First-principles data

Q: What does RPBE give for Pd migration by the vacancy mechanism in Mo [Im-3m] (path: the lowest for long-range travel, on Mo's site, paired with a vacancy of Mo) (remark: the same calculation in PBEsol missed its lab check)?
A: The migration volume ΔV<sub>m</sub> = ∂E<sub>m</sub>/∂P is 0.5 Å3, the rate of change of the diffusion barrier with equibiaxial tensile strain in the (110) plane, lowest value over orientations is -70 meV/%, the rate of change of the diffusion barrier with equibiaxial tensile strain in the (110) plane, highest value over orientations is 53 meV/% and the change in migration barrier per unit tensile strain, uniaxial stress along [100] is -4 meV/%.

Q: What does DFT (PBEsol) give for interstitial Ti (Ti<sub>i</sub>) diffusion in m-HfO<sub>2</sub> (path: the lowest for long-range travel along one line, charge +4) (remark: a rival form or path lies close; not checked against measurements)?
A: The migration volume ΔV<sub>m</sub> = ∂E<sub>m</sub>/∂P is 8.6 Å3, the slope of migration energy vs. tensile biaxial strain in the (001) plane is -35 meV/% and the change in migration barrier per unit tensile strain, uniaxial stress along [100] is -76 meV/%.

Q: What does DD-r2SCAN give for interstitial P (P<sub>i</sub>) diffusion in 4H-SiC (path: the lowest for long-range travel within one plane, charge -1) (remark: a rival form or path lies close; not checked against measurements)?
A: The migration volume ΔV<sub>m</sub> = ∂E<sub>m</sub>/∂P is -3.8 Å3, the slope of migration energy vs. tensile biaxial strain in the (001) plane is 174 meV/%, the minimum strain derivative of the migration barrier over orientations, uniaxial stress along [100] (tensile strain positive) is -21 meV/% and the (∂E<sub>m</sub>/∂ε)_max over orientations, uniaxial stress along [100], tension positive is 161 meV/%.

Q: What does HSE06 hybrid DFT give for In migration by the interstitial mechanism in HfZrO4 [Pc] (an ordered alloy, path: the lowest for long-range travel along one line, charge +1) (remark: a rival form or path lies close; not checked against measurements)?
A: The migration volume ΔV<sub>m</sub> = ∂E<sub>m</sub>/∂P is 5.2 Å3, the slope of migration energy vs. tensile biaxial strain in the (001) plane is -170 meV/% and the change in migration barrier per unit tensile strain, uniaxial stress along [100] is -147 meV/%.